DFT results

r2SCAN run on bare RuAl(110), recoil ejection of Ru from the surface, kick along the outward normal to the Ru atom, which has 4 Ru-Ru and 6 Ru-Al bonds to the surface and is outermost, 1.00 nm² cell at 0 K finished: ⟨d(Ru-Ru)⟩ to the surface before the kick = 2.98 Å, mean Ru–Al anchoring bond length, pre-kick = 2.58 Å, Bader effective charge of the struck ruthenium atom before momentum transfer = -1.75 e, mean Bader charge on the bonded Al neighbors before the kick = 1.78 e, mean Bader charge on the bonded Ru neighbors before the kick = -1.85 e